DFT results

## amorphous InGaZnO4 (a-InGaZnO4), O atom (neighbours Ga at 1.88 Å (which has 4 O), Zn at 2.09 Å (5 O), In at 2.21 Å (4 O), In at 2.36 Å (5 O); 3.15 Å from the defect) at an O vacancy (charge +1; the missing O was bonded to 2 In and 1 Zn; nearest metals In at 1.9 Å, In at 1.9 Å, Zn at 2.9 Å, Zn at 3.4 Å and Ga at 3.6 Å)
HSE06 on r²SCAN geometries results
remark: a learned potential made the glass; this form is never the stable one in HSE06
spin-up minus spin-down s-electron count in the atomic PAW sphere: 0.009 electrons
spin-up minus spin-down p occupancy of the atom's PAW sphere: 0.089 electrons